Rb2TeBr6(101) surface (space group I4/m, tetragonal), 12.4-Å-thick slab | TASK | electron affinity: 3.3 eV